DFT results

compound; symmetry; system; theory; remark; result
solid Cr(C7H5F3)(CO)3 (C7H5F3 has SMILES FC(F)(F)c1ccccc1); -; molecular crystal, space group P21/c, Z = 4 in the primitive cell; rev-vdW-DF2; "this method missed its lab check on differences between like compounds; a free molecule wasn't fully relaxed"; zero-point contribution to ΔH_sub -4.0 kJ/mol
HZO (HfZrO4); Pc; gallium–titanium defect pair (Ga_Hf–Ti_Hf), polar orthorhombic phase, Hf and Zr in alternate (001) planes, charge 0, spin 1/2, about C1 symmetry, nucleus: Hf with 7 O at 2.10 to 2.28 Å, 3.5 Å from the atom with the most spin; HSE; "hardly checked against measurements for such a metal; a lower, rearranged state exists; the isotropic part lacks core polarization"; "Hf-177 isotropic HFCC -13.9 MHz; ¹⁷⁷Hf dipolar HFC A_dip (A∥ = A_iso + 2A_dip) 0.39 MHz"
α-cristobalite SiO2(101) with 4.9 single silanols per nm²; -; "band of the rock of CH3 bonded to Si (the highest in wavenumber of 3 such; 3 modes per cell) at the reacting site before the step O-SiMe3* + AlMe3 → O-AlMe2* + SiMe4 (earlier: SiMe3(NMe2) binds at O-H and loses NMe2 as HNMe2), 1.6 nm² cell"; r2SCAN+rVV10; such values missed their lab check in r2SCAN+rVV10; "harmonic wavenumber of the lowest mode in the band 852 cm⁻¹; harmonic vibrational frequency of the band's highest mode 875 cm⁻¹; ν̃_harm (E ⊥ surface) 875 cm⁻¹; harmonic IR band position for light polarized parallel to the surface 855 cm⁻¹"
hafnium diboride (HfB2); P6/mmm; F_i migration, highest-energy transition state of (001) in-plane migration, F with 2 Hf and 4 B neighbors; r²SCAN; -; "minimum F-Hf distance 1.90 Å; minimum F-B distance 2.19 Å; distance from F to the nearest ideal Hf lattice site 1.57 Å; jump length of F 1.81 Å"
the reaction Al(CH2CHCH2)I2* → Al(CH2CHCH2)I* + I* on Al-terminated NiAl(100); -; -; harmonic transition-state theory on r2SCAN+rVV10//rev-vdW-DF2; the same calculation in rev-vdW-DF2 missed its lab check on barriers; "base-10 logarithm of the forward reaction rate constant in s⁻¹ at 200 °C 11.6; base-10 logarithm of the forward reaction rate constant in s⁻¹ at 300 °C 11.8; base-10 logarithm of the forward reaction rate constant in s⁻¹ at 400 °C 11.9; log10 of the reverse rate constant in s⁻¹ at 300 °C, per site at unit coverages 10.6; reactive sticking coefficient at 300 °C (log10) 0.0"
amorphous Ga-Zn oxide (Ga:Zn = 1:2); -; "Zn atom (bonded to 4 O; 3.28 Å from the defect) at an O vacancy holding two H (charge +2; as one H on metal and a hydroxyl; the missing O was bonded to 1 Ga and 3 Zn; nearest metals Ga at 1.7 Å, Zn at 2.3 Å, Zn at 2.8 Å, Zn at 3.0 Å and Zn at 3.4 Å)"; r²SCAN; "not checked against measurements; a learned potential made the glass; without the cell's charged background, about 0.2 eV higher per unit of positive charge; with the core hole its sign may differ"; "ΔEB(Zn 1s, initial state) with respect to the pristine-film Zn average 0.06 eV; defect-induced initial-state shift in the Zn 1s binding energy of the same atom -0.03 eV"
a free-standing (101) film of 6 cation layers cut from tetragonal (P42/nmc) Hf0.5Zr0.5O2; -; indexed on a 3.6 × 3.6 × 5.2 Å cell, Hf and Zr in alternate planes, with 2 H2O taken up on each face, doped with 2 Y for Hf and 1 O vacancy per 45 Å² cell, dopants in the second cation layer at the face with the higher vacuum level before doping; one-shot HSE06 on r2SCAN+rVV10 orbitals and geometries; "not checked against measurements; sensitive to the arrangement of H; the k-mesh can miss a band edge"; "surface ionization energy, face with the higher undoped-film vacuum level 7.59 eV; IP (face with the lower vacuum level prior to doping) 6.86 eV; χ at the face whose vacuum level was higher before doping 2.27 eV; electron affinity of the surface that had the lower vacuum level before doping 1.54 eV; theoretical energy band gap (counting any surface states) 5.32 eV"
wz-AlN:Ca,Ti with 8.33% Ca and 8.33% Ti as percentages of all cation sites; -; ε = -3% (biaxial), (0001) film, Al40Ca4Ti4N48 SQS supercell, collective wurtzite-to-wurtzite inversion via the layered-hexagonal geometry; r2SCAN+rVV10; not checked against measurements; "polarisation switching barrier 613.7 meV per formula unit; relative energy of the reversed state (initial state = 0, dopants not redistributed) 14.0 meV per formula unit; switched charge density along c divided by two (Ps) 141.8 μC/cm²"
gas-phase reaction Ni(CO)3(PH3) → Ni(CO)2(PH3) + CO; -; -; a collision-limit estimate on ωB97M(2)//PBE0-D3(BJ); not checked against measurements; log10 of an upper bound on the high-pressure rate constant in s⁻¹ at 200 °C 0.4
AlInP2; P-4m2; bromine dopant on a phosphorus site, growth conditions chosen to minimise the dopant's formation energy, chemical potentials of -1.55 eV (Br) and -0.76 eV (P) referenced to the elements; r2SCAN with HSE06 band edges; not checked against measurements; "formation energy at the VBM for charge state +2 -0.33 eV; formation energy at the VBM for charge state 0 2.76 eV; defect formation enthalpy with the Fermi energy at midgap 1.94 eV"
bixbyite indium oxide; Ia-3; mercury dopant on an indium site, 6-fold O-coordinated In site, mean distance 2.19 Å, total magnetic moment 1 μB for q = 0 and 0 μB for q = -1; HSE; "the host also self-traps holes; such energies were too low in their lab check"; "vertical transition energy for radiative hole capture, initial charge state -1 0.78 eV; vertical excitation energy from the VBM to the defect level, initial charge state 0 2.44 eV"
the gas-phase ion-pair formation e⁻ + RuH(iPr-amd)(CO)2 → RuH(iPr-amd)(CO)⁻ + CO⁺ + e⁻; -; iPr-amd: N,N'-diisopropylacetamidinato; B2GP-PLYP-D3(BJ)//ωB97X-D3(BJ); not checked against measurements; thermodynamic threshold (T = 0 K) 14.94 eV
O in an interstitial site at the Si-terminated 3C-SiC(111)/Si-terminated CoSi2(111) coincidence boundary; -; A = 1.10 nm² per solute, coincidence lattice of 9:13 surface meshes, azimuthal rotation 13.9°, SiC strained by 1.5% and 1.5%; r²SCAN; "this method missed its lab check; an idealized interface, with no sites tried inside the SiC"; "free-surface minus interface segregation energy per solute atom (Rice-Wang, negative = embrittling), with the solute on the CoSi2 fracture surface 0.50 eV; change in Griffith work of interfacial separation due to the solute, per unit area, solute on the CoSi2 free surface after cleavage 0.07 J/m^2"
zinc-blende gallium arsenide; -; carbon–lithium defect pair (C_As–Li_i), charge 0, C3v symmetry, atom: the defect's C, with 4 Ga and 1 Li as neighbours; r²SCAN; -; "maximum eigenvalue of the atom's 3×3 on-site Hessian block (all other atoms frozen) 12.3 eV/Å²; self-force constant along the middle principal axis with the rest of the lattice frozen 11.3 eV/Å²; on-site force constant along the softest direction (all other atoms fixed) 11.3 eV/Å²"
reaction SiH4* → SiH3* + H* on Si-terminated CoSi2(111) precovered with 2.7 Me-amd per nm²; -; 1.49 nm² cell, Me-amd: N,N'-dimethylacetamidinate; harmonic transition-state theory on rev-vdW-DF2; "this method missed its lab check on clean surfaces' barriers; the layer rearranges into a lower form than its reference; the layer has a lower arrangement that the search missed; counts from the reactant's rearranged layer"; "base-10 logarithm of the forward reaction rate constant in s⁻¹ at 200 °C 3.9; base-10 logarithm of the forward reaction rate constant in s⁻¹ at 300 °C 5.2; base-10 logarithm of the forward reaction rate constant in s⁻¹ at 400 °C 6.1; log10 of the reverse rate constant in s⁻¹ at 300 °C, per site at unit coverages -2.1"
the aqueous cleavage of the Si-O bond of Si(CH2CH2CF3)(OH)2-OSiH3 (a cluster model of a low-k film or a silane's monolayer) by H3PO4; -; 3 further explicit waters, etchant at 1 mol/L, an alternative to the lowest path found, associative path; ωB97M-V/C-PCM//B3LYP-D4; this method missed its lab check; free energy of activation ΔG_act (25 °C, max. rise from reactants or any prior minimum) 82.8 kJ/mol
MoSi2; I4/mmm; interstitial B, most stable site, B next to 4 Si and 4 Mo, B taken from B2H6 with release of H2; PBEsol on rescaled r2SCAN geometries; not checked against measurements; "solution energy without ZPE correction 2.11 eV; energy of dissolution (r2SCAN ZPVE included) 1.79 eV"
insertion channel of the gas-phase GeH2 + RhH(CO)4 reaction leading to Rh(GeH3)(CO)4; -; -; ωB97M-V//ωB97X-D3(BJ); -; "Eckart tunneling coefficient of the highest-lying transition state at 100 °C 1; Eckart tunneling coefficient of the highest-lying transition state at 200 °C 1; Eckart tunneling coefficient of the highest-lying transition state at 300 °C 1; Eckart tunneling coefficient of the highest-lying transition state at 400 °C 1"
clean m-ZrO2(-111); -; "Cl atom (bonded to Ta; Cl-Ta 2.31 Å; one of 2 alike) of intact adsorbed TaCl5, adsorption density 0.75 nm⁻²"; r2SCAN ΔSCF on r2SCAN+rVV10 geometries; its lab check passed, but had no case like this; binding energy Eb of the chlorine 2p3/2 level with respect to the vacuum level of the surface without adsorbates (calibrated to one measured line) 204.06 eV
an O vacancy holding one H in amorphous In-Al-Zn oxide (In:Al:Zn = 3:1:2); -; mean over sites; r²SCAN; "a learned potential made the glass; not checked against measurements"; "reaction energy (eV/H) for vacancy filling from gaseous H2, empty q = 0, filled q = +1, Fermi level pinned at the CBM, negative = favorable -0.77 eV; reaction energy (eV/H) for vacancy filling from gaseous H2, empty q = +2, filled q = +1, Fermi level pinned at the CBM, negative = favorable -0.01 eV"
the reactant complex of the gas-phase abstraction Pt(CH3)3Cp + F → Pt(CH2)(CH3)2Cp + HF; -; doublet; ωB97X-D3(BJ); -; "C–H separation for the bond that undergoes scission in the reaction 1.10 Å; C-H Mayer bond order (bond broken by the reaction) 0.95; separation of the fluorine and hydrogen atoms between which the reaction forms a bond 2.62 Å; Mayer bond order of the new F–H bond made by the reaction 0.00"
a-In-Ga-O (cation ratio In:Ga = 1:2); -; "O atom (bonded to 1 In and 2 Ga; 3.29 Å from the defect) at interstitial H (charge -1; as a hydroxyl; nearest metals Ga at 2.4 Å, In at 2.8 Å, Ga at 2.9 Å, Ga at 3.1 Å and Ga at 3.4 Å)"; HSE06 on r2SCAN geometries; "such values missed their lab check; a learned potential made the glass; metals trap two of the electrons, and in HSE06 such forms are almost never as stable as charge +1"; C_Q(¹⁷O) 5.44 MHz
beta-gallium oxide; C2/m; lithium–zinc defect pair (Li_Ga–Zn_Ga), charge 0, spin 1/2, on the Ga site with 4 O at a mean 1.84 Å and the Ga site with 4 O at a mean 1.84 Å, about C1 symmetry, nucleus: Ga with 6 O at 1.96 to 2.09 Å, 3.28 Å from the atom with the most spin; HSE; the sign means little, as η is near 1; "nuclear quadrupole coupling constant (NQCC) of gallium-69 -13.5 MHz; η_EFG 0.92"
Al7GaN8; Cm; argon at an interstitial site, chemically ordered alloy; DD-RSH-CAM; "the carriers may be the host's own; a lower state may be missing; a charge may not be stable; this method missed its lab check"; "charge-state transition level (+2/+1) referenced to the VBM 1.70 eV; charge-state transition level (+2/+1) under the CBM 4.29 eV; charge-state transition level (+1/0) referenced to the VBM 1.84 eV; charge-state transition level (+1/0) under the CBM 4.15 eV"